Within r2SCAN on HSE06 geometries, the O_P–N_P pair in 3C-gallium phosphide (charge 0, spin 1/2, about Cs symmetry, nucleus: Ga with 4 P at 2.36 Å, 3.89 Å from the atom with the most spin, mean of 2 alike) is found to have an integrated spin magnetization in the atom's Voronoi volume of 0.019 electrons.